First-principles data

Crystal; Space group; Theory; Result
InAs3; R-3m, rhombohedral; HSE06; computed band gap 0.00 eV
K2B2Se3O10; Pnma, orthorhombic; r2SCAN; "mean Bader basin volume (K) 20.3 Å³; mean Bader basin volume (B) 1.2 Å³; mean Bader basin volume (Se) 17.3 Å³; mean Bader basin volume (O) 16.6 Å³"
NaGe2O2(AsO4); C2/c; r2SCAN; "hole mass (at 28° from the normal to the ab plane) 2.0 m_e; hole mass (along b) 5.4 m_e; hole mass (at 4° from [10−1]) 14 m_e"
Fr2Tl2Pb; C2/c, monoclinic; r2SCAN; states at Fermi level with spin-orbit coupling 0.23 per eV per atom